DFT results

transition-state theory on HSE06-D3(BJ)//r²SCAN+rVV10 predicts that the reaction O-H* + Ru(dmbd)(CO)3 → O-Ru(CO)3(dmbd·H)* (Ru(dmbd)(CO)3 = tricarbonyl(2,3-dimethylbutadiene)ruthenium) at a full inhibitor layer of butylphosphonic acid (bound by BuPO3H2 + OH* → PC4H10O3* + H2O; 3.4 per nm²), less one molecule per cell, on a-SiO<sub>2</sub> (4.1 OH/nm²) (supercell area 1.45 nm², p<sub>gas</sub> = 10 Pa) (remark: not checked against measurements; an unconfirmed saddle; one patch of a glass that a learned potential made; the slab has a lower form; with estimated vibrations) has a log k (base 10, k in s⁻¹) for the surface reaction from the adsorbed state at 250 °C of -5.4.